LiNbO3-type LiO$_{3}$Ta, Si$_{Ta}$ by r2SCAN with HSE06 band edges (remark: this method missed its lab check) → upper limit of the stable charge-state range 3 e, lower limit of the stable charge states -1 e
Cl-atom loss on electron ionization of gaseous ZrClBr$_{2}$ (products: ZrBr$_{2}$⁺ + Cl + 2 e⁻) by CCSD(T)//ωB97X-D3(BJ) (remark: not checked against measurements) → E$_{th}$ (thermochemical, 0 K) 12.43 eV
bare TiN(100) surface, MoCl5 adsorbed on a full inhibitor layer of benzotriazole (bound by benzotriazole → C6H4N3* + ½ H2; 5.0 per nm²), less one molecule per cell,, 1.78 nm² cell, gas at 10 Pa by transition-state theory on r2SCAN+rVV10 (remark: not checked against measurements; it binds more strongly between the inhibitors; its electronic state is in doubt; the adsorbed precursor is ionized, so this holds only at about one per cell; with estimated vibrations) → log10 of the equilibrium fractional coverage by the intact molecule at 400 °C, ignoring reactions -5.1
amorphous mixed oxide of indium, gallium and zinc in the atomic proportions 1:2:1, O atom (bonded to 2 Ga and 1 Zn at 1.84 to 1.94 Å) (the lower in coupling of 2 such), defect-free, quenched sample 4 by HSE06 on r2SCAN geometries (remark: such values missed their lab check; a learned potential made the glass) → NQCC C_Q for ¹⁷O 3.29 MHz
polar orthorhombic (Pca21) ZrO2 with La on 12.5% of the cation sites and compensating vacancies on 3.12% of the O sites, stress-free, one quasi-random Zr28La4O62 cell, single domain, axis 1 the long one and 3 along the polarization as counted from fluorite by DFT-LDA (remark: not checked against measurements; the polar phase is strongly distorted; functionals disagree widely) → e33 piezoelectric coefficient -0.19 C/m2
P42/nmc tetragonal ZrO$_{2}$, Mg on 3.12% of cation sites, compensating O vacancies on 1.56% of O sites, clamped to the polar phase's (001) plane at 0% biaxial strain, in its own lowest orientation, one quasi-random Zr31MgO63 cell by r2SCAN+rVV10 → ECN(Mg) 4.6, mean Mg bond length 2.072 Å, ECN(Zr) 6.4, mean Zr bond length 2.148 Å, ECN(O) 3.2, mean O bond length 2.146 Å
MoO(acac) adsorbed on Mo(110), acac: acetylacetonate by RPBE//rev-vdW-DF2 (remark: the same calculation in rev-vdW-DF2 missed its lab check) → ΔE$_{f}$ [Mo(s), CH$_{4}$(g), H$_{2}$O(g), H$_{2}$(g) reference] 4.31 eV
hydroxylated (101) face of α-cristobalite SiO$_{2}$ with 4.9 OH nm⁻² present as single silanols, band of the Hf-O stretch of OH bonded to Hf (mixed with the motion of the slab's own bonds; the highest in wavenumber of 3 such; one mode per cell) at the reacting site before the step Hf-O-H* + ZrCl4 → Hf-O-ZrCl3* + HCl (earlier: HfCl4 binds at O-H and loses Cl as HCl, then H2O replaces the grafted group's Cl with OH, releasing HCl (three times)), 1.6 nm² cell by GGA-PBEsol (remark: not checked against measurements; less sure, as it couples to atoms that were held; rough, from few k-points) → in-plane IR intensity per cell (x + y) 32 km/mol
surface reaction MoNI$_{2}$(ads) → MoI$_{2}$(ads) + N(ads) on the Mo/N termination of β-Mo$_{2}$N(001) by harmonic transition-state theory on r2SCAN+rVV10//rev-vdW-DF2 (remark: the same calculation in rev-vdW-DF2 missed its lab check on barriers; only an estimate, as no saddle converged) → log10 of the rate constant of the forward reaction in s⁻¹ at 200 °C -0.6, log10 of the rate constant of the forward reaction in s⁻¹ at 300 °C 1.5, log10 of the rate constant of the forward reaction in s⁻¹ at 400 °C 3.1
monoclinic O$_{2}$Zr in P2$_{1}$/c, F$_{O}$, charge +1, on the O site with 3 Zr at 2.05 to 2.16 Å, atom: Zr with 6 O at 2.05 to 2.24 Å and 1 F at 2.20 Å, 2.2 Å from the defect by HSE06 ΔSCF on r2SCAN geometries (remark: such values missed their lab check, which had only other elements) → Zr 3d binding energy shift with respect to the pristine bulk 0.51 eV
amorphous InGaZnO4, Zn atom (bonded to 5 O; to 4 O without the defect; 2.75 Å from the defect) at interstitial H (charge +1; as a hydroxyl; nearest metals In at 2.5 Å, Ga at 2.6 Å, Ga at 2.7 Å, Zn at 2.7 Å and In at 3.0 Å) by r²SCAN (remark: such values missed their lab check; a learned potential made the glass) → nuclear quadrupole coupling constant C_Q of ⁶⁷Zn 21.0 MHz, asymmetry parameter η of the electric field gradient tensor 0.75
gaseous P(SH)2, name: bis(sulfanyl)phosphorus by PBE0-D3(BJ)//ωB97X-D3(BJ) (remark: not checked against measurements) → vertical ionization energy 7.59 eV, adiabatic ionization energy 7.43 eV, E(neutral) − E(anion) with both at the neutral equilibrium geometry 0.76 eV, adiabatic electron affinity E$_{ea}$ 1.62 eV, E(neutral) − E(anion) at the anion's equilibrium geometry 1.99 eV
unpassivated Ir(111) surface, reaction NMe2* + H* → HNMe2 (ligand's removal by adsorbed hydrogen; following HNMe2 → NMe2* + H*), 1.02 nm² cell by transition-state theory on rev-vdW-DF2//r2SCAN+rVV10 (remark: not checked against measurements; the products lie above the transition state) → decadic logarithm of the kinetic constant for passing over the barrier, k in s⁻¹, at 100 °C 5.6, decadic logarithm of the kinetic constant for passing over the barrier, k in s⁻¹, at 200 °C 7.3, decadic logarithm of the kinetic constant for passing over the barrier, k in s⁻¹, at 300 °C 8.4, decadic logarithm of the kinetic constant for passing over the barrier, k in s⁻¹, at 400 °C 9.1
gas-phase protolysis Cu(iPr-amd) + HI → CuI + HiPr-amd, HiPr-amd: N,N'-diisopropylacetamidine, iPr-amd: N,N'-diisopropylacetamidinate by ωB97X-D3(BJ) → reaction entropy change ΔS at 298 K and a pressure of 1 bar 14.3 J/(mol K), ΔZPE_rxn 18.1 kJ/mol
oxygen vacancy (V_O) close to the interface between amorphous Al$_{2}$O$_{3}$ and amorphous InGaZn$_{4}$O$_{7}$, 5.0 Å into the amorphous InGaZn4O7 from interface 1, at a site bonded to 1 Ga + 3 Zn by HSE (remark: one site in one model) → total spin moment in charge state 0 0.00 Bohr magnetons, shortest Ga-Zn internuclear distance across the vacancy with the defect in charge state 0 2.50 Å
supported Ag_6 cluster on a single layer of WS$_{2}$, lowest form found, unreacted with the surface by r2SCAN+rVV10 (remark: this method missed its lab check; the program warned about an electronic state) → adatom detachment energy (one atom, final state an isolated adatom) 2.09 eV
diamond cubic Si in Fd-3m, In on Si's site next to a vacancy of Si, charge -2, spin 1/2, about C2h symmetry, nucleus: Si with 4 Si at 2.35 to 2.36 Å, 3.92 Å from the atom with the most spin, mean of 4 alike by r2SCAN on HSE06 geometries (remark: rough, as it's sensitive to the k-mesh; the isotropic part lacks core polarization) → Si-29 contact hyperfine constant -8.73 MHz, anisotropic ²⁹Si hyperfine constant b (A∥ = a + 2b) -2.05 MHz
anatase TiO2 with 7 Sn for Ti in 8 formula units, one quasi-random cell, stress-free, space group P-42m, the ideal anatase cell's axes a ≤ b by r2SCAN+rVV10 (remark: this method missed its lab check) → soft-mode frequency along the a axis 260 cm-1, soft-mode frequency along the b axis 260 cm-1, soft-mode frequency along the c axis 437 cm-1, ratio of the soft-mode dielectric strength to the ionic permittivity along a 0.26, fractional soft-mode contribution to ε$_{ion}$ along b 0.26, soft-mode dielectric strength normalised to the sum over all polar phonons (E ∥ c) 0.90
polar Pca2₁ phase of ZrO$_{2}$ with 3.12 cat.% Ca and compensating vacancies on 1.56% of O sites, clamped to the polar phase's (001) plane at -3% biaxial strain, in its own lowest orientation, one quasi-random Zr31CaO63 cell by r²SCAN (remark: not checked against measurements) → calculated energy gap (counting any defect levels) 4.02 eV
Ni$_{3}$Si in Pm$\bar{3}$m, C trapped at a vacancy of Si, C next to 4 Ni, including the vacancy's formation, C taken from CH4 with release of H2, removed Si referred to the pure element by PBEsol on rescaled r2SCAN geometries (remark: not checked against measurements) → solution energy E$_{sol}$ excluding zero-point energy 5.95 eV, ZPE-corrected solution energy (ZPE from r2SCAN) 5.39 eV
Al$_{2}$O$_{3}$ film on the Ge(001) substrate, model's only O atom bonded to two Ge in the amorphous Al2O3 in a stack by PBEsol on HSE06 geometries (remark: atoms' shifts narrowly missed their lab check; one small model of the interface) → initial-state XPS shift of the O 1s line relative to its mean position within the amorphous Al$_{2}$O$_{3}$ 0.68 eV
the gas-phase dissociative electron attachment e⁻ + BH2(NHMe) → BH(NHMe) + H⁻ by B2GP-PLYP-D3(BJ)//ωB97X-D3(BJ) (remark: not checked against measurements) → E$_{th}$ (thermochemical, 0 K) 3.94 eV
the gas-phase dissociative electron attachment e⁻ + SnH2(AsH3) → SnH2⁻ + AsH3 by B2GP-PLYP-D3(BJ)//ωB97X-D3(BJ) (remark: not checked against measurements) → E$_{th}$ (thermochemical, 0 K) -0.53 eV
the gas-phase dissociative ionization e⁻ + CF3CHF → CF3CF + H⁺ + 2 e⁻, parent molecule: 1,2,2,2-tetrafluoroethyl radical by r2SCAN-D4//ωB97X-D3(BJ) (remark: not checked against measurements) → E$_{th}$ (thermochemical, 0 K) 18.00 eV